compound	system	theory	remark	result
YCu5(10-10) on Sm2O2S(01-11)	-	r2SCAN+rVV10	-	smallest cross-interface atomic separation 2.18 Å; dipole potential step across the interface 0.63 eV
Fd-3m Si(100) on Pnma BaI2(100)	-	r2SCAN+rVV10 with HSE06 band edges	-	valence band offset (Si relative to BaI2) 2.25 eV; conduction band offset (Si relative to BaI2) -0.53 eV
P4mm BaTiO3(100) on Pmna PdP2O6(210)	-	r2SCAN+rVV10 with HSE06 band edges	-	valence band offset (BaTiO3 relative to PdP2O6) 1.57 eV; conduction band offset (BaTiO3 relative to PdP2O6) 0.90 eV
TmAu(111) on RbH(100)	-	r2SCAN+rVV10	-	smallest cross-interface atomic separation 2.22 Å; dipole potential step across the interface 2.29 eV
SnO2-terminated BaSnO3(001) covered by Ni(111)	-	r2SCAN+rVV10 with HSE06 band edges	-	E_c − E_F at the interface 0.01 eV
bilayer NiC2N2S2	-	r2SCAN+rVV10	-	separation energy per unit area 0.228 J m-2; interfacial shear stiffness 12.9 GPa/nm; interlayer gap d_gap (nucleus to nucleus) 2.766 Å
Sn_Si at the MoSi2(001)/Si(110) interface	areal density 1.59 × 10¹⁴ cm⁻²	HSE06 hybrid DFT	the contact is strongly strained; an idealized interface; the same calculation in r2SCAN failed its lab check	segregation energy relative to bulk silicon -0.59 eV; energy to transfer the dopant from the MoSi2 interior to the interface -1.85 eV; dopant energy difference (MoSi2 interior minus Si interior) 1.25 eV
junction between Si1−xGex (x = 0.46875) and Si1−xGex (x = 0.75) on Si0.25Ge0.75(001)	-	HSE06+SOC	-	conduction band offset (Si0.25Ge0.75 relative to Si0.53125Ge0.46875) 0.292 eV; valence band offset (Si0.53125Ge0.46875 relative to Si0.25Ge0.75) -0.174 eV; calculated band gap of Si0.53125Ge0.46875 0.807 eV; calculated band gap of Si0.25Ge0.75 0.925 eV
CdSnP2(110)/AlGaAs2(112) [zincblende (110)] junction, fit 3	-	r2SCAN+rVV10 with dielectric-dependent hybrid r2SCAN band edges	not checked against measurements	valence band offset (CdSnP2 relative to AlGaAs2) -0.02 eV; conduction band offset (CdSnP2 relative to AlGaAs2) -0.59 eV
Ti-terminated Ti2SC(0001) covered by RuAl(110)	-	r2SCAN+rVV10	-	interface separation energy 4.65 J m-2; W_adh (upper limit 2 × metal surface energy) 4.65 J m-2; Young contact angle θ_Y 44 deg; interfacial distance 2.29 Å
HfTe2/1L α-In2Se3 (tetrahedral In down)	-	r2SCAN+rVV10	-	unrelaxed work of adhesion 0.263 J m-2; interlayer distance 3.316 Å; work function Φ of the contact 4.880 eV; vacuum level change (sheet-covered minus bare surface) 1.364 eV
F-43m YNiSb(110) on Pnma NdScO3(100)	-	r2SCAN+rVV10 with HSE06 band edges	4f levels left out	valence band offset (YNiSb relative to NdScO3) 3.66 eV; conduction band offset (YNiSb relative to NdScO3) -2.06 eV